{"compound": "La6RuIr2Br3", "space_group": "C2/m", "method": "r2SCAN+rVV10", "mean interband ε2 from 800 to 2500 nm": 13}